First-principles data

| Compound | Symmetry | Functional | Lowest optical phonon at the zone centre (negative if imaginary) [cm⁻¹] |
|---|---|---|---|
| Ta2As2P | Cm | PET-OMat-S (machine-learned potential) | 79.26 |
| monoclinic Co₃RbO₆ | No. 12 | SevenNet-l3i5 (machine-learned potential) | 38.01 |
| Hf2FeIn | P4/mmm | PET-OMat-S (machine-learned potential) | 68.94 |
| trigonal Al₂GaP₃ | No. 156 | DFT-PBEsol | 83.06 |